InGaAsSb (Pmm2, orthorhombic); LDA; modulus of rigidity (Hill average): 29.71 GPa; aggregate Young's modulus Y (VRH): 75.88 GPa; Poisson's ratio from the Hill-averaged bulk and shear moduli: 0.277; Vickers hardness (empirical model): 4.486 GPa; polycrystalline longitudinal sound velocity: 4.108 km s⁻¹; isotropic aggregate VS: 2.281 km s⁻¹
CoCu (P3m1), +1.5% biaxial strain in the (0001) plane; PBE; out-of-plane strain normal to (0001): -0.904 %
double perovskite Cs2AgInF6 (Fm-3m), -1.5% uniaxial strain along [001]; MACE-MPA-0 (machine-learned potential); cell volume per atom: 19.8 Å³/atom
Sr3ZnO4 (Pm-3m, cubic); HSE06; theoretical band gap: 1.38 eV
NbW3S3Se5 (Cm, monoclinic), uniaxial strain ε = -0.5% along [001]; GFN1-xTB (tight binding); DOS near EF (about ±0.4 eV): 0.303 states/eV per atom; strain energy: 0.204 meV per atom; σ (uniaxial, tension positive): -0.793 GPa
Sn8S3Se3Te2 (Pm, monoclinic); rev-vdW-DF2; CBM effective mass: 0.20 m0
SnGe2SiO8 (Pm, monoclinic), uniaxial strain ε = -1.5% along [010]; rSCAN; CBM effective mass: 0.29 m0
PdNiSi (P3m1, trigonal); r2SCAN (remark: doubtful: it relaxed to a cell whose proportions differ from the given one's by over 8%); cell volume per atom: 13.2 Å³/atom
Ti2SiGeO8 (Immm, orthorhombic), +1.5% (001) biaxial strain, out-of-plane dimension fixed; r2SCAN (remark: doubtful); strain energy: 9.694 meV per atom
CoPd2Pt (Cm), on the lattice of CoPd2Ni; PBE; mean nearest-neighbor separation: 2.593 Å; ⟨d⟩ from the Pt site to its 12 NNs: 2.659 Å
Sn2Ge3Si3 (Cm); PBEsol; distance from germanium to the closest atom in its first coordination shell: 2.406 Å; longest center-to-vertex distance in the Ge coordination polyhedron: 2.626 Å
Al4PAs3 (Pm, monoclinic); PBEsol (remark: doubtful); CBM effective mass: 0.29 m0
ScV6GaGe5 (P-6m2, hexagonal); PBE; cell volume per atom: 15.4 Å³/atom
Cr3CoS4Br4, sheet, ε = +2.4% along the shortest lattice translation, zero transverse strain; PBE; WF: 5.80 eV
NaCl-type sodium hydride; HSE06@PBE; theoretical direct band gap: 5.815 eV
vanadyl molybdate (I4mm, tetragonal); optB88-vdW; formation energy: -2.23 eV atom⁻¹